Within MS2, cubic HfRh₃ (No. 221) is found to have a ΔEf of -0.78 eV/atom.
As measured, ClTl (Pm-3m) has a shear modulus of 9.3 GPa, a Young's modulus of 25 GPa, a Poisson's ratio of 0.33, a C11 of 40.1 GPa (single crystal) and a C12 of 15.5 GPa (cubic, single crystal, 298 K). B2 ClTl was studied in BEEF-vdW, where its effective isotropic shear modulus μ equals 7.27 GPa, its orientation-averaged Young's modulus equals 19.0 GPa, its aggregate Poisson's ratio equals 0.309, its c11 equals 34.8 GPa, its c12 equals 7.5 GPa and its c13 equals 7.5 GPa.